Simulation summary

At the r²SCAN level, Cu6Ag (Immm) shows an energy of formation of 0.1 eV per atom.